{"compound": "a-SiO2 slab with 4.1 surface OH per nm²", "system": "reaction [C4H10O2Si]H* + MoO2Cl2 → [C4H10O2Si]MoO2Cl* + HCl at a full inhibitor layer of butyltrihydroxysilane (bound by Si(nBu)(OH)3 + H* → SiC4H11O2* + H2O; 2.8 per nm²), less one molecule per cell,, 1.45 nm² cell, gas at 10 Pa", "method": "transition-state theory on HSE06-D3(BJ)//r²SCAN+rVV10", "remark": "not checked against measurements; an unconfirmed saddle; one patch of a glass that a learned potential made; the slab has a lower form; with estimated vibrations", "log k (base 10, k in s⁻¹) for the surface reaction from the adsorbed state at 400 °C": 7.8}
{"compound": "a-Al2O3 slab with 7.2 surface OH per nm²", "system": "reaction BCl3 → BCl2* + Cl*, 1.11 nm² cell, gas at 10 Pa", "method": "transition-state theory on rev-vdW-DF2//r²SCAN+rVV10", "remark": "this method missed its lab check on sticking probabilities; includes a surface proton's move; one patch of a glass that a learned potential made; other bonds change too; the slab has a lower form", "log k (base 10, k in s⁻¹) for the surface reaction from the adsorbed state at 250 °C": 8.9}